First-principles data

Q: What does r2SCAN+SOC give for Ba2Cd (I4/mmm)?
A: The formation energy per atom is -0.3 eV/atom.

Task: estimate the PBEsol result for Y2ZrZn3 (P-3m1, no. 164).
Answer: formation energy per atom -0.3 eV/atom

Q: What does SevenNet-l3i5 (machine-learned potential) give for Ba3Mg2As4 (C2/m)?
A: The formation energy per atom is -1.0 eV/atom.

Task: estimate the rVV10 result for Cu2Te (copper(I) telluride) (Cmcm, no. 63).
Answer: formation energy per atom 0.1 eV/atom
Measurements on Cu2Te (phase not stated) find a formation enthalpy of -10 kcal/mol (298 K).

Q: What does r2SCAN+rVV10 give for Fe5Rh (C2/m, no. 12) (remark: doubtful: it includes the strain energy of another functional's geometry)?
A: The formation energy per atom is -0.1 eV/atom.

Q: What does r²SCAN give for Sn2Ge3Se4Te (Cm, no. 8)?
A: The formation energy per atom is -0.2 eV/atom.

Q: What does HSE06 give for CuIn3 (P21/m, no. 11) (remark: doubtful: it includes the strain energy of another functional's geometry)?
A: The formation energy per atom is 0.0 eV/atom.

Q: What does HSE06 give for SnGe3RuP4 (P1, no. 1)?
A: The formation energy per atom is -0.2 eV/atom.

Task: estimate the MACE-MPA-0 (machine-learned potential) result for YScCS (R3m).
Answer: formation energy per atom -1.3 eV/atom

Q: What does SCAN give for Cu2AlGaSe2Te2 (C2, no. 5) (remark: doubtful: it includes the strain energy of another functional's geometry)?
A: The formation energy per atom is -0.4 eV/atom.

Task: estimate the OFR2 result for YRuSi (P4/nmm, no. 129) (remark: doubtful: it includes the strain energy of another functional's geometry).
Answer: formation energy per atom -0.8 eV/atom

Q: What does PBEsol give for Sr3Cr2O8 (C2, no. 5)?
A: The formation energy per atom is -2.6 eV/atom.

Task: estimate the SevenNet-l3i5 (machine-learned potential) result for a sheet of ScTeSe4 (C2/m) (1 layer) (remark: doubtful: it includes the strain energy of another functional's geometry).
Answer: formation energy per atom -0.7 eV/atom

Task: estimate the r²SCAN result for Mo2VO6 (P42/mnm, no. 136).
Answer: formation energy per atom -2.3 eV/atom

Task: estimate the PET-OMat-S (machine-learned potential) result for Y2IrNi (P21/m, no. 11).
Answer: formation energy per atom -0.7 eV/atom

Task: estimate the PET-MAD-S 1.6 (machine-learned potential) result for SrSnS2F (P4/nmm, no. 129).
Answer: formation energy per atom -2.0 eV/atom

Q: What does r²SCAN give for Ba2Sr2Au4AsP3 (C2, no. 5)?
A: The formation energy per atom is -1.0 eV/atom.

Task: estimate the HSE06 result for Co2Pt3NiCuAu (P-1, no. 2) (remark: doubtful: it includes the strain energy of another functional's geometry).
Answer: formation energy per atom -0.2 eV/atom

Q: What does HSE06 give for La3Au2Ag3 (P-62m, no. 189) (remark: doubtful: it includes the strain energy of another functional's geometry)?
A: The formation energy per atom is -0.5 eV/atom.

Task: estimate the LDA result for AuCu3-type YTl3 (Pm-3m, no. 221) (remark: doubtful: it includes the strain energy of another functional's geometry).
Answer: formation energy per atom -0.4 eV/atom

Task: estimate the rev-vdW-DF2 result for Be6SeS5 (P31m, no. 157).
Answer: formation energy per atom -1.0 eV/atom

Q: What does r2SCAN+rVV10 give for LaLuCr2CSi2 (Cmcm)?
A: The formation energy per atom is -0.4 eV/atom.

Q: What does SevenNet-0 (machine-learned potential) give for Hg4ZnCd5S6Te4 (Cm, no. 8)?
A: The formation energy per atom is -0.4 eV/atom.

Q: What does LDA give for Ca3Pd2Au (P4/mmm) (remark: doubtful: it includes the strain energy of another functional's geometry)?
A: The formation energy per atom is -0.7 eV/atom.

Task: estimate the SevenNet-l3i5+D3(BJ) (machine-learned potential) result for Ga6AlN7 (I-4m2, no. 119).
Answer: formation energy per atom -0.7 eV/atom

Q: What does optB88-vdW give for Sc5CN4 (I4/m, no. 87) (remark: doubtful: it includes the strain energy of another functional's geometry)?
A: The formation energy per atom is -1.9 eV/atom.

Q: What does LDA give for Ag2AsS3 (Imm2, no. 44) (remark: doubtful: it includes the strain energy of another functional's geometry)?
A: The formation energy per atom is -0.1 eV/atom.

Task: estimate the PBEsol result for La2ZnCd2Ga2 (Cm, no. 8).
Answer: formation energy per atom -0.4 eV/atom

Task: estimate the r²SCAN result for V12Ga2NiPd (Fm-3, no. 202).
Answer: formation energy per atom -0.2 eV/atom

Task: estimate the HSE06 result for SnGeTe3 (Ima2, no. 46) (remark: doubtful: it includes the strain energy of another functional's geometry).
Answer: formation energy per atom -0.1 eV/atom

Q: What does r²SCAN give for Nb2Ni (I4/mcm, no. 140)?
A: The formation energy per atom is -0.2 eV/atom.

Task: estimate the LDA result for Pd2Ni6N (Fm-3m, no. 225) (remark: doubtful: it includes the strain energy of another functional's geometry).
Answer: formation energy per atom 0.0 eV/atom